First-principles data

HSE03+SOC predicts that NbWMo3(110) surface (I4mm) (thickness t = 8.9 Å) has a calculated energy gap of 0.0 eV.
sX-LDA gives an atomically thin sheet of CaBi2O4 (R-3m) (N = 2 layers) an electron affinity of 2.1 eV.
r2SCAN meta-GGA predicts that Ni substituting for Cu in Sr3Cu2Ga7 (C2/m) (1 in 6) has a lattice constant a of 9.800 Å, a cell length b of 5.661 Å, a cell parameter along the c axis of 9.264 Å, an avg. dopant–NN distance (6 neighbors) of 2.510 Å and a lattice volume change on a per-atom basis of -0.334 %.
r2SCAN+D3(BJ) gives substitutional Ag on the In site in indium sulfide (R-3c) (1 out of 16) a substitution energy E_sub of 3.2 eV.